Computed values

Task: estimate the transition-state theory on HSE06-D3(BJ)//r2SCAN+rVV10 result for the reaction Mg(C5H5)2(g) + NH2* → NH(MgC5H5)* + C5H6(g) (exchange with a surface group; the two bonds swap partners) at a surface Al atom on otherwise H-terminated AlN(0001) (3/4 ML H, with an H-terminated Al neighbour, 1.00 nm² supercell) (remark: not checked against measurements; the surface rearranged as it relaxed).
Answer: log10 k (s⁻¹) for barrier crossing starting from an intermediate, 1100 °C 6.8, log10 k (s⁻¹) for barrier crossing starting from an intermediate, 1350 °C 7.8 and log10 k (s⁻¹) for barrier crossing starting from an intermediate, 1600 °C 8.6